Calculated properties

- NpSc2K2Se6 in C2/m, No. 12: r²SCAN+rVV10 formation energy per atom -1.81 eV per atom
- Ti4ZrTe8 in R-3m, No. 166: r²SCAN+rVV10 formation energy per atom -0.84 eV per atom
- Ir2MgSc3 in P4/mmm, No. 123: r2SCAN formation energy per atom -0.79 eV per atom
- GaNi4Fe in C2/m, No. 12: r2SCAN formation energy per atom -0.15 eV per atom
- Sr6Al7O16F in I-42d: r2SCAN formation energy per atom -3.34 eV per atom
- Ga2Nb3TaC2 in P3m1, No. 156: r2SCAN formation energy per atom -0.60 eV per atom
- BaMn2(PO4)2 in C2: r²SCAN+U formation energy per atom -2.70 eV per atom
- Ga2Co3Ta in P4/mmm, No. 123: r2SCAN formation energy per atom -0.20 eV per atom
- La2AgZn4Ge3 in P-4m2: r2SCAN formation energy per atom -0.51 eV per atom
- GaLa2Si3 in Pmm2, No. 25: r2SCAN formation energy per atom -0.73 eV per atom
- GaCu2Te2Se in Cc, No. 9: r²SCAN+rVV10 formation energy per atom -0.30 eV per atom
- Tl2DyScS4 in P2/m: r2SCAN formation energy per atom -1.65 eV per atom
- PdLiCsF6 in P312, No. 149: r2SCAN formation energy per atom -2.30 eV per atom
- TaNb4W4 in I4/mmm: r2SCAN formation energy per atom -0.06 eV per atom
- Ca4Au3Ge in I4/mmm: r2SCAN formation energy per atom -0.78 eV per atom
- ZrTbSb in I4/mmm, No. 139: r²SCAN+rVV10 formation energy per atom -0.96 eV per atom
- TaAm2LuO6 in P21/c, No. 14: r2SCAN formation energy per atom -3.32 eV per atom
- InNbTa2 in P4/mmm, No. 123: r2SCAN formation energy per atom 0.01 eV per atom
- Ru9Zn7Sb8 in Fm-3m: r2SCAN formation energy per atom -0.22 eV per atom
- Rb2CdPuSe4 in P2/m: r²SCAN+rVV10 formation energy per atom -1.34 eV per atom
- Heusler AlHfCu2 in Fm-3m, No. 225: r2SCAN formation energy per atom -0.36 eV per atom
- TlRhS2O8 in C2/m, No. 12: r2SCAN formation energy per atom -1.29 eV per atom
- Mn2Fe3 in P4/mmm: r2SCAN formation energy per atom 0.12 eV per atom
- Ag6Ba2As5 in I4/mmm, No. 139: r2SCAN formation energy per atom -0.43 eV per atom
- HfScBa2Se6 in Fm-3m, No. 225: r²SCAN+rVV10 formation energy per atom -1.86 eV per atom
- La4Ru2Rh in Fdd2: r2SCAN formation energy per atom -0.36 eV per atom
- Au2Cu5Pd in I4/mmm, No. 139: r2SCAN formation energy per atom -0.08 eV per atom
- Mn2LiP3O10 in P21/m, No. 11: r²SCAN+U formation energy per atom -2.49 eV per atom
- CrV2O6 in C2/m: r²SCAN+U formation energy per atom -2.30 eV per atom
- Nb3Co4B7 in Cmcm: r2SCAN formation energy per atom -0.57 eV per atom
- FeCaGe in P4/nmm, No. 129: r2SCAN formation energy per atom -0.41 eV per atom
- Mo5VTi2 in I4/mmm, No. 139: r2SCAN formation energy per atom -0.07 eV per atom